First-principles data

bare W(110), one impact of a neutral 25 eV Ar atom, incident along the normal, aimed at a point 0.1 Å from the highest W atom, on a line that passes 0.10 Å from W at the top and 1.48 Å from W 2.1 Å below the top, slab at 0 K, depths below the host's highest atom, negative above it by r²SCAN molecular dynamics (remark: one trajectory, not a mean) → E_kin of the projectile at 1.2 fs 25.02 eV, E_kin of the projectile at 7.1 fs 24.99 eV, E_kin of the projectile at 13 fs 24.87 eV, E_kin of the projectile at 19 fs 24.00 eV, E_kin of the projectile at 25.3 fs 14.00 eV, E_kin of the projectile at 29.6 fs 0.56 eV
bare Pt(111), one impact of a neutral 14.3 eV Xe atom, incident at 45° from the normal, on a line that passes 1.84 Å from Pt at the top and 1.91 Å from Pt at the top, slab at 0 K, depths below the host's highest atom, negative above it by r²SCAN molecular dynamics (remark: one trajectory, not a mean) → E_kin of the projectile at 1.3 fs 14.36 eV, E_kin of the projectile at 16.5 fs 14.40 eV, E_kin of the projectile at 30.6 fs 14.41 eV, E_kin of the projectile at 44.8 fs 14.28 eV, E_kin of the projectile at 59 fs 13.78 eV, E_kin of the projectile at 73.8 fs 11.88 eV
(2×1)-reconstructed silicon (100) surface with one chlorine atom bonded to each dimer atom, one impact of a neutral 35 eV Ar atom, incident along the normal, on a line that passes 1.91 Å from Si 1.2 Å below the top and 0.14 Å from Si 2.5 Å below the top, slab at 0 K, depths below the host's highest atom, negative above it by r²SCAN molecular dynamics (remark: one trajectory, not a mean) → E_kin of the projectile at 548.7 fs 0.02 eV